First-principles data

| Formula | Space group | Case | Functional | Remark | Surface energy σ [J/m2] |
|---|---|---|---|---|---|
| Sr2Sb2Te | I4/mmm | (100) facet, 8.6 Å thick film | DFT-HSE06 | doubtful: it includes the strain energy of another functional's geometry | 0.4 |
| FeB-type ZrGe | - | (110) facet, 3.4 Å thick film | BEEF-vdW | doubtful: it includes the strain energy of another functional's geometry | 1.5 |